Calculated properties

Crystal; Space group; System; Method; Remark; Electron affinity χ [eV]
(0 1 0) AuSnInSe₃ surface; Cmcm, orthorhombic; film thickness 13.9 Å; DFT-HSE06; -; 3.8
SrBi2O6; P-31m; (11-20) surface, 11.2 Å film; DFT (LDA); -; 6.4
4H-lead(II) iodide; P6₃mc, hexagonal; nanosheet, N = 2 layers; rev-vdW-DF2; -; 4.1
SnPt3S4Se4; Cm; sheet, 2 layers; TASK; doubtful; 4.9